First-principles data

crystal; symmetry; functional; density of states within about 0.4 eV of the Fermi level [states/eV per atom]
YIr3Al2; P6/mmm; LDA; 0.607